crystal  system  functional  remark  result
SiO2(101) (α-cristobalite) with a surface hydroxyl density of 4.9 nm⁻² in the form of single silanols  etch step (*O)2(*S)SiF + HF(g) + H2O(g) → (*O)(*S)SiF2 + *OH + H2O(g) (HF breaking the Si-O back bond, with H2O as the proton's relay; S in place of one of the site's O neighbours), A = 1.63 nm² per surface cell  HSE06-D3(BJ)//r2SCAN+rVV10  not checked against measurements; a better way to the gas may need less  energy change on desorption of the gaseous product 0.37 eV
Cl-covered Si(001)-2×1, strained by −3.0% in its plane  reaction SiH4(g) + Cl* → H* + SiH3Cl(g) (exchange with a surface group; the two bonds swap partners) at a surface Si atom, 2.22 nm² cell  ωB97M-V//r2SCAN+rVV10  not checked against measurements; includes a rearrangement after desorption  ΔE_des of the gaseous product -0.17 eV
(0001)-oriented β-Si3N4 covered by NH2 and NH species at respective areal densities of 6.0 and 6.0 per nm²  etch step (*N)2SiF2 + HF(g) + MeOH(g) → (*N)SiF3 + *NH + CH3OH(g) (HF breaking the Si-N back bond, with MeOH as the proton's relay; once the site has reacted with 1 HF; the site also has a dative bond to *NH2), 1.50 nm² slab model  HSE06-D3(BJ)//r2SCAN+rVV10  not checked against measurements; a better way to the gas may need less  E_des of the gaseous product 0.47 eV
amorphous HfO2 with 6.7 F per nm²  etch step *HfF5 + *O + HF(g) + H2O(g) → *HfF5-F + *O-H + H2O(g) (HF splitting its H-F bond over HfF5 and O, with H2O as the proton's relay), at a site where one Hf atom starts bonded to F at 1.89, F at 2.06, F at 2.09, F at 2.15, F at 2.16, O at 1.96 Å, 1.19 nm² cell  rev-vdW-DF2//r2SCAN+rVV10  not checked against measurements; a better way to the gas may need less; one patch of a glass that a learned potential made; one site of one small amorphous model; the surface is metastable, as it has a lower form  energy change on desorption of the gaseous product 0.95 eV